Calculated properties

amorphous GeSe2, reaction Ge-Se + HBr → Ge-Br + H-Se of one molecule with one Ge-Se bond, at one 2.65 Å bond picked as typical, with the attacked Ge bonded to 3 Se, and the leaving Se to 3 Ge at angles of 97° and 105° to the bond, with the molecule beside it, before it reacts | r2SCAN+rVV10 (remark: a learned potential made the glass) | distance between the attacked Ge and the leaving Se 2.65 Å | distance between the attacked Ge and the Br of the molecule 3.70 Å | r(Br_mol···H_transferred) 1.45 Å | interatomic distance between the departing Se and the migrating H 7.00 Å